Simulation summary

Crystal, Symmetry, System, Functional, Remark, Result
beta-Si3N4, P63/m, "Tc on Si's site, net spin 1 μB at charge -2 and 0 μB at charge -3, in a metastable form at charge -3", HISS, one charge is never the lowest (negative U); a lower electronic state was found; such values missed their lab check, emission linewidth at 0 K for hole capture by the -3 charge state 0.51 eV
rutile SnO2, "P4_2/mnm, tetragonal", "N atom occupying an O lattice site (N_O), total magnetic moment 2 μB for q = +3 and 1 μB for q = +2", DD-r2SCAN, it has rearranged away from the named sites; one charge is never the lowest (negative U); such values missed their lab check, PL band width W(0 K) for electron capture by the +3 state 0.60 eV
3C-SiC, F-43m, "Sc on Si's site, net spin 1 μB at charge 0 and 0 μB at charge -1", HSE06, such values missed their lab check, PL band width W(0 K) for electron capture by the 0 state 0.41 eV
wurtzite GaN, P63mc, "Ca on Ga's site next to Si on Ga's site, net spin 1 μB at charge +1 and 0 μB at charge 0", HISS, such values missed their lab check, PL band width W(0 K) for electron capture by the +1 state 0.44 eV
diamond cubic Si, "Fd-3m, cubic", "C–F complex (C_i–F_i), total magnetic moment 1 μB for q = 0 and 0 μB for q = -1", HSE06, such values missed their lab check, PL band width W(0 K) for electron capture by the 0 state 0.14 eV; emission linewidth at 0 K for hole capture by the -1 charge state 0.14 eV
rutile TiO2, -, "Ru atom occupying a Ti lattice site (Ru_Ti), overall spin moment 3 μB when the defect charge is +1, 2 μB when it is 0, metastable arrangement when it is +1", HISS, depends on the cell's size; the host also self-traps holes; such values missed their lab check, emission linewidth at 0 K for hole capture by the 0 charge state 0.58 eV
quartz (SiO2), "P3_221, trigonal", "B interstitial defect (B_i), overall spin moment 0 μB when the defect charge is +1, 1 μB when it is 0, metastable arrangement when it is +1", r²SCAN, one charge is never the lowest (negative U); such values missed their lab check, PL band width W(0 K) for electron capture by the +1 state 0.61 eV; emission linewidth at 0 K for hole capture by the 0 charge state 0.59 eV
cubic diamond (C), -, "Li on a lattice site (Li_C), total magnetic moment 2 μB for q = -1 and 1 μB for q = -2", HSE06, such values missed their lab check, emission linewidth at 0 K for hole capture by the -2 charge state 0.24 eV
cubic Y2O3, -, "Cu atom occupying an Y lattice site (Cu_Y), Y site, CN = 6 (O), d_avg = 2.28 Å, M = 1 μB (q = +1), 2 μB (q = 0), metastable at q = +1", HISS, may be a broken-symmetry spin state; such values missed their lab check, PL band width W(0 K) for electron capture by the +1 state 0.43 eV
rutile GeO2, "P4_2/mnm, tetragonal", "Mo atom occupying a Ge lattice site (Mo_Ge), total magnetic moment 1 μB for q = +1 and 2 μB for q = 0", HISS, such values missed their lab check, PL band width W(0 K) for electron capture by the +1 state 0.67 eV; emission linewidth at 0 K for hole capture by the 0 charge state 0.66 eV
A-La2O3, -, "Cu atom occupying a La lattice site (Cu_La), total magnetic moment 0 μB for q = 0 and 1 μB for q = -1", HISS, it has rearranged away from the named sites; such values missed their lab check, PL band width W(0 K) for electron capture by the 0 state 0.60 eV
zinc-blende GaAs, -, "Ag atom occupying a Ga lattice site (Ag_Ga), total magnetic moment 1 μB for q = -1 and 0 μB for q = -2", HISS, such values missed their lab check, PL band width W(0 K) for electron capture by the -1 state 0.12 eV; emission linewidth at 0 K for hole capture by the -2 charge state 0.11 eV
alpha-Al2O3, "R-3c, rhombohedral", "Hg atom occupying an Al lattice site (Hg_Al), total magnetic moment 1 μB for q = -2 and 0 μB for q = -3", r²SCAN, such values missed their lab check, emission linewidth at 0 K for hole capture by the -3 charge state 0.66 eV
ordered Hf0.5Zr0.5O2, "Pc, monoclinic", "Al–H complex (Al_Zr–H_i), total magnetic moment 0 μB for q = 0 and 1 μB for q = -1", DD-r2SCAN, one charge is never the lowest (negative U); the host also self-traps holes; such values missed their lab check, emission linewidth at 0 K for hole capture by the -1 charge state 0.56 eV
monoclinic ZrO2, P21/c, "As on O's site, on the O site with 4 Zr neighbours at a mean 2.21 Å, net spin 1 μB at charge +4 and 0 μB at charge +3", DD-r2SCAN, it has rearranged away from the named sites; one charge is never the lowest (negative U); the host also self-traps holes; such values missed their lab check, emission linewidth at 0 K for hole capture by the +3 charge state 0.49 eV
zinc-blende Si0.5Ge0.5, "F-43m, cubic", "C–vacancy complex (C_Si–V_Ge), atomically ordered alloy, net magnetization 1 μB/cell (q = -1), 0 μB/cell (q = -2)", HSE06, the same atoms are lower as another defect; such values missed their lab check, emission linewidth at 0 K for hole capture by the -2 charge state 0.15 eV
2H-AlN, -, "C atom occupying an Al lattice site (C_Al), total magnetic moment 1 μB for q = 0 and 0 μB for q = -1", HSE06, such values missed their lab check, emission linewidth at 0 K for hole capture by the -1 charge state 0.82 eV
zinc-blende InP, F-43m, "As on In's site, net spin 0 μB at charge +2 and 1 μB at charge +1", HSE06, such values missed their lab check, PL band width W(0 K) for electron capture by the +2 state 0.20 eV; emission linewidth at 0 K for hole capture by the +1 charge state 0.19 eV